DFT results

* VLaNaO₄ (P4/nmm), -0.75% uniaxial deformation along [001]: HSE12 (remark: not the ground state) cell volume per atom 13 Å³ per atom
* ordered In₀.₇₅Ga₀.₂₅As (P4̄m2), +1.5% (110) biaxial strain, out-of-plane dimension fixed: BEEF-vdW ΔE vs. the undeformed cell 3.956 meV/atom, average in-plane stress (tensile positive) 1.476 GPa
* ordered Sc₀.₂₅In₀.₂₅Al₀.₅N (P4̄m2), at p = 7.5 GPa: HSE calculated E_gap 3.3 eV
* CdInAsS (R3m), -1.5% uniaxial strain along [0001]: HSE calculated E_gap 1.0 eV
* SnPb₂SSe₂ (Imm2): mBEEF electron effective mass m* 0.16 mₑ
* Zr2Zn3Ga (Pmm2): HSE12s cell volume per atom 17 Å³ per atom
* TaZnSi2 (P4/mmm): PET-OMAD-S (machine-learned potential) (remark: without LO-TO splitting) maximum zone-center phonon frequency (no LO-TO splitting) 288 1/cm
* MnAl (Pm-3m): SCAN+rVV10 cell volume per atom 14 Å³ per atom
* Ga3AlAs2Sb2 (Pmm2), +1.6% biaxial strain in the (100) plane: r²SCAN cell volume per atom 26 Å³ per atom
* LaCuSnS3 (P21/m), -1% biaxial strain in the (001) plane: vdW-DF-cx ΔE vs. the undeformed cell 0.686 meV/atom, average in-plane stress (tensile positive) -0.572 GPa
* 2H-CuYO₂, under +1.2% shear between [112̄0] and [11̄00]: AM05 ΔE vs. the undeformed cell 0.409 meV/atom, shear stress 0.708 GPa
* Ga3As2Sb (P63mc): r²SCAN minimum optical phonon frequency ω_min at the Γ point (imaginary modes negative) 33.49 1/cm, isotropic average of the lattice thermal conductivity tensor at 300 K 21.99 W/m-K, lattice thermal conductivity perpendicular to the c axis at 300 K 25.19 W/m-K, c-axis lattice thermal conductivity at 300 K 15.59 W/m-K, directionally averaged lattice thermal conductivity at 300 K without isotope scattering 22.50 W/m-K